Simulation summary

InAl2NAs2 (Cm), at 8 GPa by DFT-r2SCAN → V/N 17.9 A^3/atom
Li2Ga2Se3Te (C2) by DFT-HSE06 → calculated smallest direct gap 2.946 eV